Computed values

formula & space group & system & experimental value & method & remark & low-frequency dielectric constant \\
\hline
Zn$_{2}$Cd$_{2}$Mg$_{2}$Se$_{5}$S & C2, monoclinic & - & - & r2SCAN meta-GGA & - & 8.6 \\
NaAg2ScCl6 & R-3 & +1% uniaxial strain along [1-100] & - & r2SCAN meta-GGA & - & 10.0 \\
V$_{2}$CaO$_{6}$ & C2/m, monoclinic & uniaxially strained by +0.5% along [001] & unstrained V2CaO6 (C2/m): static permittivity 10.2 (ceramic, microwave frequency) & DFT (PBEsol) & - & 10.9 \\
ordered Cs$_{0.5}$Na$_{0.5}$MgAs$_{0.25}$P$_{0.75}$ & I4mm, tetragonal & - & - & r2SCAN meta-GGA & - & 11.5 \\
Mg2In3GaO8 & R-3m & - & - & DFT (PBEsol) & - & 10.2 \\
ordered LiGaSe$_{1.5}$Te$_{0.5}$ & C2, monoclinic & (010) biaxial strain, ε = +1% & - & DFT (PBEsol) & - & 9.3 \\
K2HOCl & P21/m & - & - & r²SCAN+D4 & - & 5.7 \\
AgCuAl2S4 & I-42m & - & - & DFT (PBEsol) & doubtful & 8.7 \\